Simulation summary

When Sr2Pd3P3 (Immm) is calculated with r²SCAN, the bulk modulus is 100 GPa.
We ran a search for hops corrected in HSE06 (with a learned potential, which alone relaxed some or all structures) on SnMgF4 (C2) (ion: F, by: vacancy, directions: 1) and found that its migration barrier for F by vacancies along the easiest path, by HSE06 is 0.34 eV.
We ran r²SCAN on AuReNb6 (Pm-3) and found that its formation energy is -0.2 eV/atom.
We ran G0W0 with spin-orbit coupling on MgSnAsP (Cc) and found that its computed band gap is 1.8 eV.
When the (015) surface of CrFe4 (Fmmm) is calculated with r²SCAN, the work function is 3.9 eV.
When the (101) surface of CuGe2As3 (Cc) is calculated with r²SCAN, the surface energy is 0.7 J/m2.
We ran r²SCAN+rVV10 on CrSeCl (Pmmn) and found that its computed band gap is 0.5 eV.
We ran r²SCAN on a neutral vacant vanadium site in V2SiO5 (Fddd) (under vanadium-rich conditions) and found that its formation energy is 4.6 eV.
When tetradymite-type Sb2Te2Se is calculated with optB86b-vdW, the magnetic moment is 0.0 μB/atom.
When interstitial B in Zn2TeSe (R3m) is calculated with r²SCAN+rVV10, the binding energy of one added B atom is -3.84 eV, the volume that one added B atom takes up is 19.0 Å³ and the change of the cell's net moment with one B atom added is 1 μB.
When In2HgCu2S5 (Cm) is calculated with the study of doping limits (r²SCAN, against HSE06's band edges), the n-type doping limit below the conduction-band bottom is 0.06 eV, the p-type doping limit above the valence-band top is 0.13 eV and the higher doping limit is 0.13 eV.
We ran r²SCAN on LaAl3Ge3 (R-3) and found that its mean energy of a set of vacancies is 2.23 eV.
We ran r²SCAN on a (0 1 0)-oriented surface of IrOs2 (Cmcm) and found that its work function is 5.4 eV.
When Mn2O5P (C2/c) is calculated with r²SCAN+U, the bulk modulus is 137 GPa.
When the (111) surface of ThIr3 (Pm-3m) is calculated with r²SCAN, the work function is 3.8 eV.
When Mg4ZnO5 (R-3m) is calculated with HSE, the formation energy is -2.5 eV/atom.